crystal, system, theory, remark, quadrupole coupling C_Q of ¹⁷O [MHz], field-gradient asymmetry η
underdense amorphous InGaZnO₄ of density 5.24 g/cm³, "O atom (bonded to 2 In and 1 Ga at 1.90 to 2.12 Å), defect-free, melt-quenched sample 4", r²SCAN, such values missed their lab check; a learned potential made the glass, 3.62, 0.60